First-principles data

(0001)-oriented hexagonal La2O3 with a hydroxyl-terminated surface carrying 10.0 OH sites per nm², reaction [C4H9S]* + Hf(NMe2)4 → NMe2* + [C4H9S]Hf(NMe2)3 (Hf(NMe2)4 = tetrakis(dimethylamido)hafnium) at a full inhibitor layer of butanethiol (bound by BuSH + OH* → C4H9S* + H2O; 5.8 per nm²), less one molecule per cell,, A = 1.20 nm², P = 10 Pa; transition-state theory on rev-vdW-DF2//r²SCAN+rVV10 (remark: not checked against measurements; from a constrained structure, not a true saddle; other bonds change too; the slab has a lower form; the surface has many forms, and lower ones may exist; with estimated vibrations); Arrhenius activation energy of the reaction from the adsorbed state at 250 °C: 4.48 eV; lg(k/s⁻¹) for the reaction starting from the adsorbed state, 250 °C: -35.9; log10 of the reactive uptake coefficient at 250 °C: -50.1
clean Cu(111), reaction Ru(tmm)(CO)3 → Ru(CO)3* + tmm* (Ru(tmm)(CO)3 = tricarbonyl(trimethylenemethane)ruthenium) at a full inhibitor layer of octylphosphonic acid (bound by OctPO3H2 → PC8H18O3* + ½ H2; 5.4 per nm²), less one molecule per cell,, A = 1.48 nm², P = 10 Pa; transition-state theory on r²SCAN+rVV10 (remark: not checked against measurements; a surface atom is drawn up, over an unknown barrier; from a constrained structure, not a true saddle; its electronic state is in doubt; the inhibitors move aside, over an unknown barrier; the reference layer relaxed to a lower form; with estimated vibrations); Arrhenius activation energy of the reaction from the adsorbed state at 250 °C: 3.81 eV; log10 of the prefactor of the reaction from the adsorbed state in s⁻¹ at 250 °C: 13.3; lg(k/s⁻¹) for the reaction starting from the adsorbed state, 250 °C: -23.4; log10 of the reactive uptake coefficient at 250 °C: -38.5
bare Ta(110), reaction Ru(EtCp)2 → Ru(EtCp)* + EtCp* (Ru(EtCp)2 = bis(ethylcyclopentadienyl)ruthenium), 1.23 nm² cell, gas at 10 Pa; transition-state theory on optB88-vdW//r²SCAN+rVV10 (remark: r2SCAN+rVV10 missed its lab check on sticking probabilities; a higher saddle may lie on the way; the adsorbed molecule has a nearly broken bond); Arrhenius activation energy of the reaction from the adsorbed state at 250 °C: 0.62 eV; lg(k/s⁻¹) for the reaction starting from the adsorbed state, 250 °C: 7.9
TiN(100) (clean surface), reaction [C4H7O]* + Mo(CO)6 → [C4H7O]Mo(CO)5* + CO at a full inhibitor layer of butanal (bound by butanal → C4H7O* + ½ H2; 5.6 per nm²), less one molecule per cell,, A = 1.78 nm², P = 10 Pa; transition-state theory on rev-vdW-DF2//r²SCAN+rVV10 (remark: not checked against measurements; an unconfirmed saddle; with estimated vibrations); Arrhenius activation energy of the reaction from the adsorbed state at 250 °C: 2.14 eV; lg(k/s⁻¹) for the reaction starting from the adsorbed state, 250 °C: -10.0; log10 of the reverse rate constant in s⁻¹ at 250 °C: 11.0; log10 of the reactive uptake coefficient at 250 °C: -24.2